crystal; symmetry; system; method; remark; result; observed
Ti3PdAl4 intermetallic; P4/mmm; (111) slab; r2SCAN; -; workfunction 4.3 eV; -
Cu2SiSe3; P3_1; -; r2SCAN, of the electrons alone, at long wavelengths; -; "optical anisotropy Δn 0.129; refractive index n 3.189"; -
ZnInAsSe; R3m; -; AMSET without the carriers' screening of phonons (r2SCAN's bands fitted to HSE06's, with spin-orbit coupling); -; "μp at 600 K from AMSET 55 cm²/Vs; peak thermoelectric power factor (PF) for holes calculated with AMSET at 600 K 10.9 μW/(cm K²); Seebeck coefficient calculated with AMSET at 600 K and a hole concentration of 10¹⁹ cm⁻³ 300 uV/K; peak p-type ZT at 600 K with an assumed lattice thermal conductivity 0.40; second-best-axis μp at 600 K computed with AMSET 78 cm²/Vs; 1/τ_POP (holes, pure crystal, 600 K) 73.1 per ps"; -
Ag2HgGeS4; I-4; -; r2SCAN+rVV10; -; "density ρ 5.61 g/cm3; energy above the convex hull of competing phases 5 meV per atom; cohesive energy Ec 3.21 eV atom⁻¹"; Ag2HgGeS4 (orthorhombic): density 5.629 g/cm³ (calculated from X-ray cell)
Hf3MoZn2 intermetallic; P-3m1; (02-21) slab; r2SCAN; -; workfunction 3.5 eV; -
PbCl2-type BaBrCl; Pnma; -; r2SCAN+rVV10; -; calculated energy band gap 5.2 eV; -
CsHgI3; C2/m; -; r2SCAN+rVV10, averaged at 300 K; -; average effective mass of holes 1.12 m0; -
Sr2Ge3 (strontium germanide); Cmcm; (131) slab; r2SCAN; -; workfunction 3.2 eV; -
two-layer pseudowollastonite (CaSiO3); C2/c; -; BSE on r2SCAN; -; "O K-edge linear dichroism 2.526 Mb; BSE depth of the lowest-energy O K-edge XAS peak below the CBM 0.6 eV"; -
HgSn(BO3)2; R-3; -; HSE06; -; κph at 300 K along the most thermally conductive direction, from the BTE at the HSE06 level 6.89 W/mK; -
Sn3O4 (tin oxide); P2_1/c; -; r2SCAN+rVV10; -; κL along the highest-κ direction at 300 K (r2SCAN, BTE) 13.16 W/mK; -
half-Heusler TiPtSn; -; -; HSE06; -; calculated energy band gap 1.3 eV; -
TbCu2In intermetallic; Fm-3m; -; PBEsol; -; bulk modulus B 99 GPa; -
Th2IrAu intermetallic; Fm-3m; -; r2SCAN; -; volume 24 Å3/atom; -
Ca5Au2N4 (calcium gold nitride); P4/ncc; -; HSE06; -; calculated minimum direct energy gap 1.16 eV; -
KCuS (potassium copper sulfide); Pnma; -; HSE06; with a line 87% as strong at 160 cm⁻¹; dominant Raman peak position (HSE06, 150–450 cm⁻¹ window) 337 cm^-1; -
Mn5Ga2Si; Cmcm; -; r2SCAN; -; bulk modulus B 96 GPa; -
Zr3SnO8 (zirconium tin oxide); P-43m; -; r2SCAN; -; volume 11 Å3/atom; -
ilmenite-type ZnSnO3; -; -; r2SCAN; without LO-TO splitting; highest optical phonon frequency at Γ 633 cm^-1; -
Mg2Pd3Sb (magnesium palladium antimonide); P-3m1; -; r2SCAN; -; volume 17 Å3/atom; -
Cu2GaBS4; I-4; -; r2SCAN; -; ε∞ (r2SCAN) 7.51; -
rock-salt BaO; Fm-3m; -; HSE06; -; calculated minimum direct energy gap 3.32 eV; smallest direct gap 3.98 eV (NaCl type, single crystal, 2 K, direct gap at X point)
Sc3SiTe2; C2/m; -; Eliashberg theory (on r2SCAN's linear response, with PBEsol's spin-orbit correction); -; "r2SCAN electronic specific heat coefficient γ, including any spin-orbit correction 7.46 mJ/(mol K²); anisotropic Eliashberg Tc (r2SCAN, with any spin-orbit correction) 0.0 K; r2SCAN electron-phonon coupling constant λ including any spin-orbit correction 0.20; Tc from the isotropic Eliashberg equations using r2SCAN with any SOC correction applied 0.0 K; λ × mean-squared phonon energy 109 meV²; logarithmic average phonon frequency ω_log in r2SCAN, including any spin-orbit correction 19.0 meV"; -
Y6WO12; R-3; -; HSE06; -; "calculated minimum direct energy gap 4.60 eV; calculated band-gap energy (incl. SOC) 4.44 eV"; -
Mo2Co3Si; P63/mmc; -; PBEsol; -; "shear modulus 159 GPa; Young modulus 404 GPa"; -
SmAgSe2 (samarium silver selenide); P-42_1m; -; r2SCAN; -; κL along the highest-κ direction at 300 K (r2SCAN, BTE) 1.24 W/mK; -
Mg2ZnTe3 (magnesium zinc telluride); Cc; -; HSE06; -; "κL along a at 300 K (HSE06, BTE) 11.01 W/mK; lattice thermal conductivity along the b axis at 300 K from the Boltzmann transport equation with HSE06 10.09 W/mK; κL along c at 300 K (HSE06, phonon BTE) 11.11 W/mK; phonon mean free path at 50% cumulative lattice thermal conductivity at 300 K (BTE, HSE06) 265.6 nm; average lattice thermal conductivity without isotope scattering at 300 K from the Boltzmann transport equation using HSE06 10.93 W/mK; proportion of heat-carrying phonon scattering due to 4-phonon interactions at 300 K (Peierls-Boltzmann equation, HSE06 hybrid functional) 16.9 %"; -
LaNbO3(TeO3); P-1; -; HSE06, of the electrons alone, at long wavelengths; -; "optical anisotropy Δn 0.131; refractive index n 2.036"; -
SrLaCd intermetallic; I4/mmm; -; Meep, on r2SCAN; -; "contrast for dense lines and spaces on the mask 94.2 %; mask's best-focus shift between two pitches 15.9 nm"; -
Sc4SbS2; C2/m; -; r2SCAN+rVV10; -; "spectral bandwidth of optical hyperbolicity 0.00 eV; CIE 1976 a,b chroma 7; lightness in CIE L*a*b* colour space 73.5; red–green coordinate a* 0.00; CIE b* 7; lowest of the three principal plasma energies 2.14 eV"; -
InGeSe; R-3m; -; strained cells' levels (r2SCAN, without spin-orbit coupling); -; electron DP constant 4.7 eV; -
MgNi2F6 (magnesium nickel fluoride); P4_2/mnm; temperature: 300; Boltzmann equation in r2SCAN+U; without scattering by spins; "average lattice thermal conductivity at 300 K from the Boltzmann transport equation with r2SCAN+U 14.18 W/mK; r2SCAN+U phonon thermal conductivity at 300 K in the direction of poorest heat conduction 12.56 W/mK; r2SCAN+U anisotropy ratio (max/min) of the lattice thermal conductivity at 300 K 1.38"; -